Relaxed structures from a DFT study of Re on Al's site in GaAlSb2 (P-4m2)

They can include metastable forms and reference structures, such as a clean host or a free molecule. Learned potentials proposed many of the starting structures, and made any amorphous part.

A periodic cell (Al11Ga12ReSb24, charge -3, net moment 3 μB), relaxed in HSE06:
48
Lattice="-4.3383 -8.6766 -6.1288 4.3383 -8.6766 6.1288 -8.6766 4.3383 6.1288" pbc="T T T"
Al -6.444 -6.519 -3.105
Al -2.167 -10.791 -3.003
Sb -2.147 -8.583 -1.564
Sb -2.128 -4.42 -1.566
Sb -2.179 -13.007 -1.545
Sb -6.465 -8.651 -1.497
Sb -6.447 -4.373 -1.536
Ga -0.027 -17.312 0.008
Ga -0.018 -13.098 0.015
Ga -4.332 -13.029 0.016
Ga -4.25 -8.708 0.024
Ga -0.046 -8.725 0.01
Ga -8.664 -8.646 0.007
Ga -8.612 -4.286 0.022
Ga -4.249 -4.309 -0.004
Ga -0.038 -4.272 0.017
Sb 0.025 -10.908 1.525
Sb -4.331 -6.496 1.524
Sb 0.031 -6.497 1.482
Sb 0.099 -15.214 1.57
Sb -4.34 -10.884 1.574
Sb -8.678 -6.487 1.552
Sb -8.728 -2.171 1.597
Sb -4.319 -2.144 1.566
Sb 0.033 -2.113 1.555
Al -2.13 -6.49 3.03
Al -6.506 -10.868 3.11
Al -2.13 -10.882 3.07
Al 2.156 -10.898 3.109
Al -6.491 -6.509 3.082
Al 2.154 -6.502 3.066
Re -10.83 -2.163 3.067
Al -6.519 -2.146 3.056
Al -2.137 -2.129 3.086
Sb -2.134 -8.664 4.55
Sb -6.495 -13.036 4.639
Sb -6.499 -8.678 4.62
Sb 2.157 -8.688 4.566
Sb -6.517 -4.324 4.608
Sb -2.166 -4.331 4.601
Sb -6.518 0.009 4.62
Ga -4.286 -8.741 6.142
Ga 0.01 -8.678 6.127
Ga -4.348 -4.356 6.144
Sb -4.357 -6.536 7.662
Sb -0.005 -6.52 7.673
Sb -4.328 -2.163 7.662
Al -2.184 -6.504 9.206

A periodic cell (Al11Ga12ReSb24, charge +4, net moment 2 μB), relaxed in HSE06 with forces of up to 0.12 eV/Å left:
48
Lattice="-4.3383 -8.6766 -6.1288 4.3383 -8.6766 6.1288 -8.6766 4.3383 6.1288" pbc="T T T"
Al -6.527 -6.5 -3.011
Re -2.167 -6.484 -3.047
Sb -2.183 -8.641 -1.551
Sb -2.159 -13.008 -1.492
Sb -6.532 -8.702 -1.523
Sb -6.526 -4.316 -1.502
Sb -2.169 -4.343 -1.528
Ga -4.403 -8.66 0.003
Ga -8.711 -4.391 -0.031
Ga -4.383 -4.36 0.007
Sb -4.327 -10.826 1.532
Sb -0.011 -10.803 1.547
Sb -8.685 -6.531 1.522
Sb -8.735 -2.17 1.523
Sb -4.364 -2.187 1.515
Sb -0.029 -2.192 1.532
Sb 0.037 -15.187 1.573
Sb -4.335 -6.507 1.55
Sb 0.004 -6.506 1.565
Al -6.509 -10.843 3.02
Al -10.849 -6.536 3.02
Al -6.521 -6.516 3.029
Al -2.199 -2.185 3.038
Al -2.174 -10.835 3.058
Al -2.167 -6.519 3.057
Al 2.181 -6.508 3.079
Al -6.518 -2.186 3.066
Sb -6.512 -13.004 4.586
Sb -6.509 -8.668 4.596
Sb -2.158 -8.675 4.646
Sb 2.173 -8.669 4.644
Sb -6.496 -4.35 4.603
Sb -2.161 -4.335 4.629
Sb -6.503 -0.012 4.581
Ga 0.012 -8.671 6.135
Ga -8.644 -8.626 6.116
Ga -4.354 -8.628 6.095
Ga -8.631 -4.313 6.119
Ga -4.326 -4.339 6.107
Ga 0.01 -4.344 6.116
Ga -8.617 -0.026 6.126
Ga -4.354 -0.017 6.107
Ga -8.644 4.293 6.105
Sb -4.311 -6.489 7.667
Sb 0.028 -6.504 7.665
Sb -4.352 -2.169 7.673
Al -6.483 -6.464 9.156
Al -2.139 -6.502 9.176

A periodic cell (Al11Ga12ReSb24, charge +1, net moment 3 μB), relaxed in HSE06:
48
Lattice="-4.3383 -8.6766 -6.1288 4.3383 -8.6766 6.1288 -8.6766 4.3383 6.1288" pbc="T T T"
Al -6.616 -6.5 -3.033
Sb -2.155 -8.634 -1.585
Sb -2.17 -4.375 -1.578
Sb -2.16 -13.008 -1.522
Sb -6.516 -8.682 -1.548
Sb -6.535 -4.316 -1.526
Ga -4.353 -8.658 -0.024
Ga -4.355 -4.354 -0.022
Ga -13.001 -4.336 0.006
Ga -8.692 -4.347 0.023
Sb -4.332 -10.836 1.498
Sb -0.022 -10.83 1.514
Sb -8.64 -6.522 1.524
Sb -4.329 -6.508 1.514
Sb 0.001 -6.51 1.528
Sb -4.279 -2.177 1.494
Sb 0.01 -2.172 1.498
Sb -0.072 -15.173 1.613
Sb -8.607 -2.171 1.618
Al -10.825 -6.521 3.01
Re -10.847 -2.163 2.994
Al -6.496 -10.835 3.053
Al -2.185 -10.83 3.061
Al -6.485 -6.515 3.075
Al -2.17 -6.509 3.065
Al -6.397 -2.182 3.083
Al -2.14 -2.177 3.056
Sb -6.502 -12.991 4.608
Sb -6.501 -8.689 4.611
Sb -2.174 -8.678 4.608
Sb 2.168 -8.674 4.617
Sb -6.476 -4.348 4.599
Sb -2.164 -4.34 4.586
Sb -6.483 -0.003 4.59
Ga -8.663 -8.657 6.136
Ga -4.342 -8.669 6.146
Ga -0.007 -8.672 6.131
Ga -8.652 -4.317 6.103
Ga -4.317 -4.336 6.131
Ga -0.004 -4.33 6.117
Ga -8.654 -0.023 6.098
Ga -4.329 -0.016 6.131
Sb -0.048 -6.496 7.638
Sb -4.328 -6.504 7.659
Sb -4.334 -2.174 7.659
Al -6.513 -6.483 9.146
Al -2.18 -6.497 9.213
Al -6.502 -2.167 9.186

A periodic cell (Al11Ga12ReSb24, charge +1, net moment 1 μB), relaxed in HSE06 with forces of up to 0.17 eV/Å left:
48
Lattice="-4.3383 -8.6766 -6.1288 4.3383 -8.6766 6.1288 -8.6766 4.3383 6.1288" pbc="T T T"
Al -6.502 -6.496 -3.027
Re -2.153 -6.502 -3.033
Sb -2.181 -8.663 -1.581
Sb -2.18 -4.352 -1.573
Sb -2.152 -13.018 -1.515
Sb -6.506 -8.683 -1.547
Sb -6.528 -4.311 -1.525
Ga -4.334 -13.005 -0.006
Ga -4.359 -8.67 0
Ga -8.702 -4.352 0.002
Ga -4.362 -4.35 -0.007
Ga -12.989 -4.349 -0.003
Sb -4.334 -10.844 1.517
Sb -0.01 -10.833 1.519
Sb -8.658 -6.519 1.511
Sb -4.33 -6.508 1.52
Sb 0 -6.509 1.522
Sb -4.361 -2.173 1.51
Sb -0.021 -2.175 1.515
Sb 0.093 -15.179 1.592
Sb -8.752 -2.166 1.565
Al -10.838 -6.542 3.003
Al -6.498 -10.836 3.061
Al -2.176 -10.828 3.062
Al -6.497 -6.501 3.06
Al -2.166 -6.507 3.063
Al -6.509 -2.18 3.091
Al -2.188 -2.18 3.059
Sb -6.505 -13.012 4.582
Sb -6.498 -8.667 4.588
Sb -2.176 -8.674 4.603
Sb 2.175 -8.668 4.622
Sb -6.49 -4.348 4.605
Sb -2.158 -4.342 4.59
Sb -6.493 0.002 4.591
Ga -8.644 -8.654 6.128
Ga -4.347 -8.655 6.128
Ga -0.008 -8.677 6.128
Ga -8.668 -4.324 6.105
Ga -4.317 -4.329 6.129
Ga -8.66 -0.014 6.107
Ga -4.328 -0.016 6.125
Sb 0.038 -6.502 7.638
Sb -4.305 -6.499 7.654
Sb -4.328 -2.17 7.658
Al -6.496 -6.469 9.139
Al -2.133 -6.509 9.191
Al -6.5 -2.167 9.181

A periodic cell (Al11Ga12ReSb24, charge +2, net moment 2 μB), relaxed in DD-RSH-CAM:
48
Lattice="-4.3383 -8.6766 -6.1288 4.3383 -8.6766 6.1288 -8.6766 4.3383 6.1288" pbc="T T T"
Al -6.514 -6.502 -3.015
Re -2.165 -6.497 -2.99
Sb -2.186 -8.694 -1.566
Sb -2.183 -4.308 -1.553
Sb -2.157 -13.021 -1.511
Sb -6.52 -8.687 -1.546
Sb -6.532 -4.31 -1.525
Ga -4.391 -8.669 0.016
Ga -8.718 -4.388 -0.016
Ga -4.384 -4.354 0.015
Sb -4.323 -10.849 1.52
Sb -0.012 -10.829 1.538
Sb -8.665 -6.527 1.522
Sb -4.33 -6.511 1.537
Sb -4.368 -2.174 1.527
Sb -0.036 -2.172 1.528
Sb 0.075 -15.18 1.592
Sb -0.008 -6.509 1.55
Sb -8.766 -2.168 1.564
Al -6.502 -10.836 3.039
Al -10.848 -6.557 2.999
Al -2.178 -10.825 3.073
Al -6.506 -6.503 3.058
Al -2.176 -6.508 3.082
Al -6.524 -2.185 3.098
Al -2.201 -2.184 3.07
Sb -6.508 -13.003 4.564
Sb -6.502 -8.681 4.572
Sb -2.17 -8.679 4.614
Sb 2.167 -8.663 4.628
Sb -6.496 -4.354 4.597
Sb -2.164 -4.343 4.593
Sb -6.5 0.003 4.581
Ga -0.007 -8.679 6.143
Ga -8.637 -8.625 6.116
Ga -4.36 -8.629 6.11
Ga -8.649 -4.314 6.124
Ga -4.323 -4.33 6.125
Ga 0 -4.333 6.124
Ga -8.641 -0.021 6.125
Ga -4.343 -0.022 6.124
Ga -8.644 4.301 6.11
Sb 0.036 -6.502 7.646
Sb -4.298 -6.498 7.659
Sb -4.341 -2.174 7.66
Al -6.485 -6.447 9.134
Al -2.128 -6.51 9.187
Al -6.498 -2.166 9.186

A periodic cell (Al11Ga12ReSb24, charge +1, net moment 1 μB), relaxed in DD-RSH-CAM:
48
Lattice="-4.3383 -8.6766 -6.1288 4.3383 -8.6766 6.1288 -8.6766 4.3383 6.1288" pbc="T T T"
Al -6.501 -6.498 -3.029
Re -2.151 -6.504 -3.014
Sb -2.179 -8.669 -1.579
Sb -2.176 -4.346 -1.575
Sb -2.143 -13.013 -1.517
Sb -6.51 -8.679 -1.545
Sb -6.528 -4.316 -1.528
Ga -4.327 -13.008 -0.007
Ga -4.357 -8.672 0.003
Ga -8.708 -4.352 -0.006
Ga -12.985 -4.35 0.003
Ga -4.357 -4.346 -0.007
Sb -4.325 -10.847 1.524
Sb -0.002 -10.831 1.529
Sb -8.666 -6.517 1.513
Sb -4.333 -6.504 1.526
Sb 0.004 -6.507 1.533
Sb -4.363 -2.174 1.523
Sb -0.027 -2.173 1.527
Sb 0.092 -15.18 1.603
Sb -8.753 -2.163 1.565
Al -6.502 -10.838 3.049
Al -10.843 -6.541 3.008
Al -2.167 -10.832 3.066
Al -6.506 -6.499 3.053
Al -2.167 -6.502 3.063
Al -6.521 -2.18 3.088
Al -2.193 -2.174 3.066
Sb -6.509 -13.008 4.57
Sb -6.5 -8.672 4.572
Sb -2.164 -8.672 4.595
Sb 2.182 -8.672 4.617
Sb -6.497 -4.348 4.596
Sb -2.157 -4.34 4.587
Sb -6.505 0.003 4.579
Ga -8.634 -8.654 6.133
Ga -4.345 -8.656 6.113
Ga 0 -8.682 6.13
Ga -8.671 -4.324 6.111
Ga -4.321 -4.333 6.121
Ga -8.665 -0.009 6.113
Ga -4.34 -0.014 6.118
Sb -4.302 -6.506 7.649
Sb 0.038 -6.505 7.643
Sb -4.336 -2.171 7.655
Al -6.483 -6.47 9.142
Al -2.133 -6.509 9.183
Al -6.498 -2.165 9.187

A periodic cell (Al11Ga12ReSb24), relaxed in DD-RSH-CAM:
48
Lattice="-4.3383 -8.6766 -6.1288 4.3383 -8.6766 6.1288 -8.6766 4.3383 6.1288" pbc="T T T"
Al -6.491 -6.513 -3.058
Re -2.168 -6.518 -3.04
Sb -2.178 -8.651 -1.587
Sb -2.175 -4.398 -1.58
Sb -2.151 -13.027 -1.532
Sb -6.506 -8.687 -1.549
Sb -6.527 -4.342 -1.532
Ga -4.336 -8.69 -0.006
Ga -4.342 -4.356 -0.014
Ga -8.702 -4.346 0.002
Sb -4.333 -10.863 1.523
Sb 0 -10.859 1.52
Sb -8.679 -6.527 1.513
Sb -4.343 -6.518 1.522
Sb -0.002 -6.528 1.523
Sb -4.35 -2.19 1.527
Sb -0.012 -2.188 1.51
Sb 0.084 -15.206 1.589
Sb -8.757 -2.181 1.578
Al -10.852 -6.528 3.033
Al -6.509 -10.854 3.051
Al -2.165 -10.855 3.062
Al -6.514 -6.513 3.052
Al -2.171 -6.517 3.055
Al 2.165 -6.524 3.059
Al -6.525 -2.188 3.061
Al -2.174 -2.18 3.057
Sb -6.51 -13.026 4.571
Sb -6.506 -8.685 4.574
Sb -2.168 -8.686 4.587
Sb 2.177 -8.699 4.598
Sb -6.503 -4.352 4.588
Sb -2.162 -4.351 4.583
Sb -6.508 -0.016 4.579
Ga -8.651 -8.697 6.132
Ga -4.344 -8.7 6.122
Ga 0.002 -8.699 6.125
Ga -8.688 -4.354 6.104
Ga -4.332 -4.351 6.12
Ga 0.009 -4.353 6.121
Ga -8.684 -0.023 6.105
Ga -4.34 -0.02 6.114
Ga -8.66 4.323 6.127
Sb -4.321 -6.527 7.644
Sb 0.02 -6.526 7.649
Sb -4.343 -2.183 7.651
Al -6.495 -6.52 9.163
Al -2.153 -6.525 9.183

A periodic cell (Al11Ga12ReSb24, charge -1, net moment 1 μB), relaxed in DD-RSH-CAM:
48
Lattice="-4.3383 -8.6766 -6.1288 4.3383 -8.6766 6.1288 -8.6766 4.3383 6.1288" pbc="T T T"
Ga -4.34 -8.672 -6.105
Al -6.584 -6.516 -3.061
Sb -2.164 -8.572 -1.634
Sb -2.175 -4.477 -1.629
Sb -2.155 -13.015 -1.537
Sb -6.5 -8.685 -1.541
Sb -6.52 -4.348 -1.535
Ga 0.004 -13.056 0.029
Ga -4.294 -8.684 -0.032
Ga -0.04 -8.696 -0.04
Ga -4.305 -4.354 -0.041
Ga -0.042 -4.36 -0.045
Ga -8.674 -4.33 0.029
Sb -4.347 -10.855 1.522
Sb -0.013 -10.86 1.518
Sb -8.665 -6.53 1.529
Sb -4.345 -6.514 1.515
Sb 0.004 -6.527 1.513
Sb -4.281 -2.188 1.512
Sb 0.026 -2.19 1.503
Sb -0.04 -15.207 1.621
Sb -8.632 -2.188 1.617
Re -10.845 -2.18 2.948
Al -2.167 -6.515 3.041
Al -6.51 -10.858 3.069
Al -2.176 -10.864 3.058
Al 2.151 -10.893 3.061
Al -10.837 -6.494 3.06
Al -6.499 -6.522 3.071
Al 2.157 -6.522 3.066
Al -6.426 -2.184 3.06
Al -2.128 -2.17 3.053
Sb -6.508 -13.022 4.607
Sb -6.507 -8.694 4.605
Sb -2.171 -8.684 4.575
Sb 2.176 -8.708 4.589
Sb -6.503 -4.348 4.592
Sb -2.166 -4.347 4.577
Sb -6.511 -0.018 4.587
Ga -4.324 -8.725 6.149
Ga 0 -8.695 6.119
Ga -4.335 -4.358 6.127
Ga 0.001 -4.348 6.121
Ga -4.338 -0.017 6.119
Sb -0.055 -6.522 7.647
Sb -4.357 -6.53 7.655
Sb -4.345 -2.185 7.659
Al -2.202 -6.516 9.205

A periodic cell (Al11Ga12ReSb24, charge +4), relaxed in DD-RSH-CAM:
48
Lattice="-4.3383 -8.6766 -6.1288 4.3383 -8.6766 6.1288 -8.6766 4.3383 6.1288" pbc="T T T"
Re -2.199 -6.451 -3.061
Al -6.574 -6.499 -3.01
Sb -2.19 -8.547 -1.583
Sb -2.124 -4.355 -1.551
Sb -2.167 -13.007 -1.514
Sb -6.526 -8.69 -1.521
Sb -6.52 -4.31 -1.521
Ga -8.704 -4.391 -0.054
Ga -4.382 -8.678 0.009
Ga -4.364 -4.367 -0.012
Sb -4.317 -10.844 1.521
Sb -8.689 -6.511 1.541
Sb -4.336 -6.498 1.55
Sb -4.361 -2.188 1.503
Sb 0.03 -15.199 1.63
Sb -0.013 -10.815 1.552
Sb 0.002 -6.488 1.566
Sb -8.791 -2.185 1.597
Sb -0.004 -2.157 1.575
Al -6.485 -10.838 3.026
Al -6.518 -6.52 3.032
Al -2.205 -2.176 3.044
Al -2.174 -10.83 3.058
Al -10.834 -6.512 3.063
Al -2.177 -6.53 3.06
Al -6.504 -2.199 3.061
Sb -6.523 -13.002 4.565
Sb -6.517 -8.673 4.585
Sb -2.172 -8.689 4.63
Sb 2.164 -8.668 4.626
Sb -6.492 -4.354 4.606
Sb -2.152 -4.333 4.604
Sb -6.489 -0.016 4.563
Ga -4.358 -8.651 6.094
Ga 0.001 -8.68 6.129
Ga -8.65 -8.628 6.115
Ga -4.311 -4.366 6.104
Ga 0.011 -4.354 6.12
Ga -8.63 -4.325 6.125
Ga -8.604 0.005 6.136
Ga -4.359 -0.023 6.129
Ga -8.655 4.303 6.096
Sb 0.01 -6.519 7.648
Sb -4.316 -6.523 7.678
Sb -4.33 -2.186 7.68
Al -6.489 -6.469 9.162
Al -2.144 -6.507 9.177
Al -6.482 -2.177 9.197

A periodic cell (Al11Ga12ReSb24, charge -2, net moment 2 μB), relaxed in DD-RSH-CAM:
48
Lattice="-4.3383 -8.6766 -6.1288 4.3383 -8.6766 6.1288 -8.6766 4.3383 6.1288" pbc="T T T"
Al -6.499 -6.51 -3.09
Al -2.171 -10.747 -3.032
Sb -2.191 -12.972 -1.571
Sb -2.172 -4.504 -1.57
Sb -6.482 -8.654 -1.515
Sb -2.156 -8.526 -1.535
Sb -6.481 -4.359 -1.533
Ga -0.013 -17.319 0.007
Ga -0.033 -13.047 -0.013
Ga -8.68 -8.659 -0.007
Ga -4.285 -8.694 0.027
Ga -0.037 -8.706 0.021
Ga -8.648 -4.307 0.004
Ga -4.288 -4.315 0.005
Ga -0.055 -4.304 -0.004
Sb 0.012 -10.889 1.533
Sb -8.683 -6.494 1.539
Sb -4.349 -6.494 1.538
Sb 0.018 -6.497 1.515
Sb 0.02 -2.134 1.531
Sb 0.018 -15.171 1.554
Sb -4.352 -10.873 1.565
Sb -8.7 -2.167 1.567
Sb -4.322 -2.146 1.559
Al -2.154 -6.486 3.04
Re -10.856 -2.188 2.991
Al -6.522 -10.861 3.088
Al -2.153 -10.871 3.068
Al 2.162 -10.944 3.093
Al -6.51 -6.501 3.079
Al 2.153 -6.504 3.075
Al -6.514 -2.151 3.054
Al -2.143 -2.134 3.074
Sb -6.509 -13.032 4.607
Sb -6.515 -8.678 4.598
Sb -2.15 -8.663 4.552
Sb 2.178 -8.714 4.565
Sb -6.53 -4.322 4.6
Sb -2.176 -4.324 4.59
Sb -6.532 0.007 4.604
Ga -4.309 -8.724 6.115
Ga 0.01 -8.682 6.118
Ga -4.358 -4.348 6.132
Ga -0.004 -4.342 6.132
Sb -4.363 -6.534 7.649
Sb -0.021 -6.518 7.659
Sb -4.347 -2.165 7.66
Al -2.195 -6.512 9.19

A periodic cell (Al11Ga12ReSb24, charge -4, net moment 2 μB), relaxed in DD-RSH-CAM:
48
Lattice="-4.3383 -8.6766 -6.1288 4.3383 -8.6766 6.1288 -8.6766 4.3383 6.1288" pbc="T T T"
Al -6.515 -6.534 -3.11
Al -2.179 -10.748 -2.982
Sb -2.153 -4.527 -1.656
Sb -2.207 -12.993 -1.559
Sb -2.13 -8.472 -1.644
Sb -6.464 -8.643 -1.484
Sb -6.443 -4.392 -1.549
Ga -0.046 -13.103 0.02
Ga -4.204 -8.713 -0.001
Ga -0.08 -8.725 -0.008
Ga -8.674 -8.643 0.012
Ga -8.602 -4.31 0.022
Ga -4.22 -4.291 -0.023
Ga -0.106 -4.248 -0.008
Sb -0.018 -10.917 1.526
Sb -4.348 -6.489 1.501
Sb 0.03 -6.484 1.456
Sb 0.02 -15.216 1.583
Sb -4.376 -10.893 1.58
Sb -8.688 -6.493 1.58
Sb -8.633 -2.177 1.577
Sb -4.301 -2.115 1.571
Sb 0.033 -2.099 1.564
Re -10.809 -2.163 2.89
Al -2.139 -6.48 2.995
Al -6.523 -10.878 3.129
Al -2.167 -10.904 3.066
Al 2.097 -10.936 3.121
Al -6.484 -6.508 3.087
Al 2.131 -6.498 3.062
Al -6.473 -2.126 3.075
Al -2.133 -2.103 3.089
Sb -2.147 -8.659 4.508
Sb 2.134 -8.697 4.543
Sb -6.511 -8.679 4.63
Sb -6.529 -4.316 4.601
Sb -2.181 -4.325 4.578
Sb -6.545 0.021 4.637
Sb -6.511 -13.044 4.66
Ga -4.281 -8.731 6.137
Ga -0.013 -8.67 6.113
Ga 4.281 -8.632 6.141
Ga -4.359 -4.362 6.144
Ga -0.022 -4.355 6.146
Sb -4.413 -6.538 7.679
Sb -0.073 -6.525 7.673
Sb -4.341 -2.167 7.673
Al -2.235 -6.503 9.214

A periodic cell (Al11Ga12ReSb24, charge -3, net moment 3 μB), relaxed in DD-RSH-CAM:
48
Lattice="-4.3383 -8.6766 -6.1288 4.3383 -8.6766 6.1288 -8.6766 4.3383 6.1288" pbc="T T T"
Al -6.448 -6.52 -3.108
Al -2.165 -10.791 -2.998
Sb -2.179 -13.008 -1.551
Sb -2.145 -8.585 -1.563
Sb -2.127 -4.417 -1.565
Sb -6.464 -8.65 -1.502
Sb -6.448 -4.374 -1.544
Ga -0.029 -17.316 0.005
Ga -0.019 -13.097 0.013
Ga -4.331 -13.03 0.017
Ga -4.25 -8.709 0.025
Ga -0.044 -8.728 0.013
Ga -8.664 -8.646 0.007
Ga -8.609 -4.287 0.021
Ga -4.25 -4.308 -0.003
Ga -0.036 -4.268 0.018
Sb 0.025 -10.909 1.533
Sb -4.332 -6.495 1.53
Sb 0.031 -6.497 1.484
Sb 0.091 -15.216 1.569
Sb -4.343 -10.883 1.58
Sb -8.681 -6.486 1.558
Sb -8.719 -2.171 1.598
Sb -4.316 -2.145 1.573
Sb 0.036 -2.113 1.563
Al -2.13 -6.488 3.028
Al -6.507 -10.867 3.113
Al -2.132 -10.881 3.069
Al 2.155 -10.898 3.113
Al -6.493 -6.508 3.081
Al 2.156 -6.502 3.063
Re -10.83 -2.163 3.063
Al -6.515 -2.146 3.054
Al -2.135 -2.129 3.088
Sb -2.135 -8.662 4.541
Sb -6.494 -13.038 4.634
Sb -6.497 -8.676 4.615
Sb 2.156 -8.686 4.558
Sb -6.517 -4.323 4.603
Sb -2.165 -4.331 4.595
Sb -6.518 0.009 4.615
Ga -4.283 -8.74 6.141
Ga 0.009 -8.679 6.127
Ga -4.348 -4.357 6.144
Sb -4.362 -6.537 7.669
Sb -0.009 -6.522 7.68
Sb -4.327 -2.163 7.666
Al -2.188 -6.505 9.205

A periodic cell (Al11Ga12ReSb24, charge +4, net moment 2 μB), relaxed in DD-RSH-CAM with forces of up to 0.11 eV/Å left:
48
Lattice="-4.3383 -8.6766 -6.1288 4.3383 -8.6766 6.1288 -8.6766 4.3383 6.1288" pbc="T T T"
Al -6.527 -6.5 -3.01
Re -2.166 -6.482 -3.045
Sb -2.185 -8.648 -1.556
Sb -2.157 -13.009 -1.497
Sb -6.532 -8.702 -1.53
Sb -6.525 -4.315 -1.508
Sb -2.168 -4.334 -1.53
Ga -4.402 -8.66 0.002
Ga -8.711 -4.39 -0.031
Ga -4.381 -4.361 0.006
Sb -4.326 -10.826 1.538
Sb -8.685 -6.531 1.527
Sb -8.73 -2.169 1.525
Sb -4.366 -2.188 1.521
Sb -0.03 -2.192 1.539
Sb 0.031 -15.189 1.577
Sb -0.011 -10.802 1.554
Sb -4.334 -6.507 1.557
Sb 0.004 -6.506 1.572
Al -6.509 -10.843 3.019
Al -10.849 -6.538 3.02
Al -6.521 -6.517 3.028
Al -2.201 -2.185 3.038
Al -2.174 -10.836 3.059
Al -2.167 -6.519 3.059
Al 2.18 -6.507 3.08
Al -6.519 -2.186 3.066
Sb -6.512 -13.004 4.578
Sb -6.51 -8.669 4.589
Sb -2.157 -8.676 4.639
Sb 2.174 -8.668 4.639
Sb -6.496 -4.35 4.596
Sb -2.161 -4.334 4.621
Sb -6.504 -0.012 4.574
Ga 0.013 -8.671 6.136
Ga -8.643 -8.628 6.119
Ga -4.353 -8.629 6.095
Ga -8.634 -4.313 6.117
Ga -4.326 -4.339 6.107
Ga 0.01 -4.344 6.116
Ga -8.617 -0.025 6.127
Ga -4.354 -0.018 6.106
Ga -8.643 4.294 6.106
Sb -4.31 -6.49 7.673
Sb 0.028 -6.504 7.671
Sb -4.354 -2.169 7.679
Al -6.483 -6.462 9.156
Al -2.138 -6.501 9.177

A periodic cell (Al11Ga12ReSb24, charge +1, net moment 3 μB), relaxed in DD-RSH-CAM:
48
Lattice="-4.3383 -8.6766 -6.1288 4.3383 -8.6766 6.1288 -8.6766 4.3383 6.1288" pbc="T T T"
Al -6.625 -6.499 -3.033
Sb -6.516 -8.682 -1.554
Sb -2.156 -8.647 -1.59
Sb -2.171 -4.362 -1.582
Sb -2.159 -13.01 -1.527
Sb -6.535 -4.315 -1.533
Ga -4.352 -8.659 -0.025
Ga -4.354 -4.355 -0.023
Ga -13.002 -4.331 0.007
Ga -8.691 -4.343 0.024
Sb -4.332 -10.836 1.504
Sb -0.023 -10.832 1.52
Sb -8.639 -6.521 1.528
Sb -4.329 -6.509 1.521
Sb 0 -6.51 1.534
Sb -4.273 -2.177 1.497
Sb 0.011 -2.171 1.503
Sb -0.086 -15.173 1.622
Sb -8.593 -2.171 1.625
Al -10.824 -6.526 3.007
Re -10.846 -2.162 2.994
Al -6.496 -10.835 3.053
Al -2.186 -10.829 3.061
Al -6.485 -6.516 3.076
Al -2.17 -6.509 3.065
Al -6.387 -2.183 3.083
Al -2.137 -2.177 3.055
Sb -6.502 -12.99 4.603
Sb -6.5 -8.69 4.607
Sb -2.174 -8.678 4.601
Sb 2.168 -8.672 4.613
Sb -6.476 -4.348 4.594
Sb -2.164 -4.34 4.58
Sb -6.483 -0.003 4.584
Ga -8.664 -8.661 6.137
Ga -4.341 -8.673 6.148
Ga -0.007 -8.672 6.13
Ga -8.654 -4.318 6.103
Ga -4.317 -4.337 6.131
Ga -0.004 -4.329 6.117
Ga -8.654 -0.023 6.098
Ga -4.329 -0.017 6.132
Sb -0.055 -6.496 7.642
Sb -4.329 -6.505 7.664
Sb -4.334 -2.175 7.666
Al -6.514 -6.478 9.145
Al -2.183 -6.496 9.215
Al -6.503 -2.167 9.185
